{"compound": "Hf3TiCN3", "space_group": "Pm-3m, cubic", "method": "MACE-MPA-0 (machine-learned potential)", "polycrystalline longitudinal elastic wave velocity v_l [km/s]": 6.863, "isotropic aggregate V_S [km/s]": 4.022, "Debye temperature from elastic constants [K]": 591.0}
{"compound": "strontium titanium lead oxide (Sr2TiPbO6)", "space_group": "Fm-3m, cubic", "method": "MACE-MPA-0 (machine-learned potential)", "polycrystalline longitudinal elastic wave velocity v_l [km/s]": 6.057, "isotropic aggregate V_S [km/s]": 3.309, "Debye temperature from elastic constants [K]": 457.1}
{"compound": "C4Nb5Mo3", "space_group": "Cm", "method": "PBEsol", "polycrystalline longitudinal elastic wave velocity v_l [km/s]": 7.196, "isotropic aggregate V_S [km/s]": 4.067, "Debye temperature from elastic constants [K]": 569.9}
{"compound": "strontium gold antimonide (Sr2AuSb)", "space_group": "P4/mmm, tetragonal", "method": "LDA", "polycrystalline longitudinal elastic wave velocity v_l [km/s]": 3.481, "isotropic aggregate V_S [km/s]": 1.925, "Debye temperature from elastic constants [K]": 210.1}
{"compound": "Ti3AlN4", "space_group": "Pm-3m", "method": "PBEsol", "polycrystalline longitudinal elastic wave velocity v_l [km/s]": 10.32, "isotropic aggregate V_S [km/s]": 6.169, "Debye temperature from elastic constants [K]": 972.2}
{"compound": "intermetallic TiAuGa", "space_group": "F-43m, cubic", "method": "PET-OMat-S (machine-learned potential)", "polycrystalline longitudinal elastic wave velocity v_l [km/s]": 4.455, "isotropic aggregate V_S [km/s]": 2.331, "Debye temperature from elastic constants [K]": 291.8}
{"compound": "intermetallic Mg2YLu2In", "space_group": "P3m1, trigonal", "method": "PBEsol", "polycrystalline longitudinal elastic wave velocity v_l [km/s]": 3.747, "isotropic aggregate V_S [km/s]": 2.124, "Debye temperature from elastic constants [K]": 241.0}
{"compound": "Nb6V4CrFe", "space_group": "C2/m", "method": "r2SCAN", "polycrystalline longitudinal elastic wave velocity v_l [km/s]": 5.412, "isotropic aggregate V_S [km/s]": 1.966, "Debye temperature from elastic constants [K]": 268.4}